DFT results

ordered Mg0.4Cd0.4Zn0.2S (space group Cm), Ag replacing Zn, site fraction 1/5
functional: TM
total spin moment m_s of the cell: 0.999 μ_B
maximum site-projected spin moment: 0.216 μ_B